First-principles data

formula  space group  system  theory  remark  result
ordered Ga₀.₇₅Al₀.₂₅P₀.₂₅As₀.₇₅  #156  -  HSE06 hybrid DFT  -  calculated minimum direct energy gap 1.716 eV
Co3Ga2  P4/mmm  -  DFT-LDA  doubtful  near-Fermi-level density of states (DOS, window half-width ≈ 0.2 eV) 0.946 states/eV per atom; spin polarisation in the vicinity of the Fermi level -29.21 %
Sr₂OTe  #129  under 6 GPa  DFT (PBEsol)  -  harmonic average of the effective mass of holes over crystal directions 0.572 m0; median optical transition energy 5.620 eV
NbRuCoIr  #216  -  WC  -  net magnetic moment μ 0.47 μB/atom
Ag₂TlInS₄  #82  -  DFT-LDA  doubtful: it includes the strain energy of another functional's geometry  formation energy -0.34 eV atom⁻¹
AgCdSbS₄  #1  -  r2SCAN meta-GGA  -  effective mass of electrons 0.40 m0
CaAg2PbSSe3  P1  at 1.5 GPa  PET-MAD-S 1.6 (machine-learned potential)  -  atomic volume 24.7 Å³ per atom
LaPtPb₂Si  #107  -2.4% axial strain in the [110] direction  r2SCAN meta-GGA  -  near-Fermi-level density of states (DOS, window half-width ≈ 0.2 eV) 0.287 states/eV per atom; strain energy E_s 3.572 meV atom⁻¹; tension-positive uniaxial stress -2.007 GPa